Computed values

1. PtGaSi [F-43m]: SG4 bulk modulus B_0 152 GPa
2. InAl3Se4 [P63mc], at 3 GPa: rVV10 cell volume per atom 24.8 Å3/atom
3. triclinic CdMg2S2Se4Zn3 [#1], (100) in-plane biaxial strain of -3%: hybrid DFT (HSE06) unit-cell parameter a 6.813 Å, unit cell dimension b 6.831 Å, c lattice constant 6.851 Å, density 4.428 g/cm3, mean nearest-neighbor separation 2.394 Å, shortest Mg–neighbor distance in the first coordination shell 2.402 Å
4. rhombohedral BCa2Ir [#160]: rSCAN calculated band-gap energy 0.00 eV
5. tetragonal Cd2GaLiO4 [#121], keeping the LiZn2GaO4 lattice: HISS calculated minimum direct band gap 3.498 eV
6. tetragonal Al2OY4 [#139]: DFT (LDA) (remark: doubtful: the average over energy may be far from the value at the Fermi level itself, and can even change the other way) electronic DOS in a window of about ±0.2 eV centered on the Fermi energy 0.619 states/eV per atom
7. Mg3AuZn2 [P4/mmm]: DFT-PBEsol E_form -0.25 eV per atom
8. orthorhombic Cs3FH2 [#71]: DFT (r2SCAN) (remark: without LO-TO splitting) highest phonon wavenumber at q = 0 (without LO–TO splitting) 612 cm-1
9. tetragonal CuGaI4 [#82]: DFT-PBEsol (remark: without LO-TO splitting) highest phonon wavenumber at q = 0 (without LO–TO splitting) 210 cm-1
10. Ca4Sc2Ga4O13 [I-42m]: hybrid DFT (HSE06) (remark: doubtful: it includes the strain energy of another functional's geometry) enthalpy of mixing ΔH_mix from the I-43m end members Ca4Sc6O13 and Ca4Ga6O13 3.982 meV atom⁻¹
11. monoclinic ordered Hf0.25Ti0.25Zr0.5S1.5Se0.5 [#8]: optPBE-vdW (remark: doubtful: the cell and its end members may not have kept one structure) enthalpy of mixing ΔH_mix from the Pm end members HfZrS3Se and TiZrS3Se 3.755 meV atom⁻¹
12. rhombohedral ordered In0.5Ga0.5YN2 [#160]: PET-MAD-S 1.6 (machine-learned potential) cell volume per atom 15.9 Å3/atom
13. trigonal AuS2Sc [#156]: hybrid DFT (HSE06) calculated band-gap energy 2.26 eV
14. Ge2Sn2S3Se [Cm]: SevenNet-l3i5 (machine-learned potential) lowest optical-branch frequency at the BZ center (negative for an imaginary mode) 51.01 cm-1
15. Na2LaBiTe4 [P2/m]: mTASK directional harmonic mean hole mass ⟨1/m_h*⟩⁻¹ 0.481 m_0
16. HfRuIrAl [F-43m], +1% uniaxial strain along [111]: MACE-MPA-0 (machine-learned potential) cell volume per atom 15.5 Å3/atom